First-principles data

According to DFT (PBEsol), tin at the coincidence-lattice interface of iridium (111) with the nitrogen-terminated (111) face of TiN (one solute atom per 1.02 nm², with TiN strained 0.8% and 0.8% to fit a 16:13 surface-cell match at 13.9° rotation) (remark: not checked against measurements; an idealized interface, with no sites tried inside the TiN) has a ΔE_seg for the most stable segregation site, bulk Ir substitutional reference (negative = attractive) of -1.56 eV.